Formula  Symmetry  System  Functional  Result
Ba0.9Ca0.1WO4  I41/a  random alloy  r2SCAN  energy of formation -2.87 eV/atom
monoclinic Pt2LaGe2(10-1) surface  P21/c  terminated by half a plane of Pt, with Pt, LaGe, Ge, Ge, LaGe, Pt, 2 Pt and Pt beneath  r2SCAN  surface energy 1.24 J/m2
Mo0.65Zr0.35Se2  R3m  substitutionally disordered alloy  r2SCAN+rVV10  mixing energy 71.0 meV/atom; interaction parameter 0.936 eV per shared site; net spin moment 0.03 μB/atom; density 6.30 g/cm³; volume above Vegard's law -0.7 %
La3CoInS7  P63  (10-10) surface, ending in S over S and La  r2SCAN  surface energy 0.63 J/m2